formula & symmetry & system & functional & remark & result \\
\hline
a rearranged form of fluorinated β-Ga2O3(010), with terminal F and bridging F, after adsorbing 5.8 HF per nm² & - & 1.37 nm² cell & r²SCAN+rVV10 & a rebuilt layer, which a real surface needn't reach; from a provisional projection & mean ICOHP of the intact back bonds to F before the modification (lifted surface Ga bonded to 2 F of the added atoms) -4.04 eV; mean ICOHP of the intact back bonds to F after the modification (lifted surface Ga bonded to 2 F of the added atoms) -4.39 eV \\
monoclinic (P21/c) HfO2 with Lu on 12.5% of the cation sites and Ta on 12.5% of the cation sites & - & stress-free, one quasi-random Hf24Lu4Ta4O64 cell & r²SCAN+rVV10 & not checked against measurements & shortest axis of the pseudocubic unit cell 5.093 angstrom; middle pseudocubic lattice parameter 5.195 angstrom; longest pseudocubic lattice parameter 5.255 angstrom \\
rutile SnO2 & P42/mnm, no. 136 & nitrogen at the oxygen position (N(O)), q = -1, n_def = 1 × 10²⁰ cm⁻³, no scattering by free carriers & r²SCAN + T-matrix and Boltzmann transport & this method missed its lab check on dopants that give free carriers; the defect's scattering is probably a little low & κ_L (⊥ c, 300 K) 38.6 W m⁻¹ K⁻¹; lattice thermal conductivity along the c axis at 300 K 56.5 W m⁻¹ K⁻¹ \\
bare RuAl (110) substrate & - & surface Ru atom (bonded to 6 Al and 4 Ru, and to 2 C of the adsorbate; 0.2 Å above the adsorbate-free surface's top heavy atom) beside intact adsorbed hexafluoroacetylacetone (enol), 1.00 nm⁻² coverage & r²SCAN ΔSCF on r²SCAN+rVV10 geometries & its lab check passed, but had no case like this; its calibration, in a metal, may not carry over & Fermi-referenced Ru 3d5/2 XPS binding energy calibrated to a single measured peak 279.00 eV \\
an isolated pair of neutral Sr and Hf atoms & - & lowest electronic state found, spin-unrestricted & scalar-relativistic r²SCAN & - & expectation value of the S² operator with the atoms 1.4 Å apart 6.01; expectation value of the S² operator with the atoms 1.5 Å apart 6.02; expectation value of the S² operator with the atoms 1.6 Å apart 6.02; expectation value of the S² operator with the atoms 1.8 Å apart 6.03; expectation value of the S² operator with the atoms 2 Å apart 6.02; expectation value of the S² operator with the atoms 2.2 Å apart 6.03 \\
Si(100)-(2×1):F with one F per dimer atom & - & etch step (*Si)SiF3 + H2O(g) → *SiH + SiF3(OH)(g) (H2O breaking the last Si-Si back bond; once the site has reacted with 2 F2), computational cell spanning 1.18 nm² in the surface plane & r²SCAN+rVV10 & the saddle covers only a later part of the step & ZPE correction to the activation energy from the adsorbed state -0.01 eV; ZPE correction to E_TS (referenced to the separated reactants) 0.07 eV \\
the gas-phase ion-pair formation e⁻ + IrO2(OH) → IrO(OH)⁺ + O⁻ + e⁻ & - & - & r²SCAN-D4//ωB97X-D3(BJ) & not checked against measurements & thermodynamic energy threshold E_thr at 0 K 13.17 eV \\
bare (111)-oriented iridium surface & - & C atom (in C9H15Pt; bonded to 3 H and Pt; C-Pt 2.04 Å; one of 2 alike) of the adsorbed product of the step Pt(MeCp)Me3 → C9H15Pt* + H* (Pt(MeCp)Me3 dissociates at a C-H bond of the ring's methyl), 0.98 nm⁻² coverage & r²SCAN ΔSCF on r²SCAN+rVV10 geometries & its lab check passed, but had no case like this; the product may have lower forms; a charge-transfer final state, so the main line may lie higher & Fermi-referenced C 1s XPS binding energy calibrated to a single measured peak 284.21 eV \\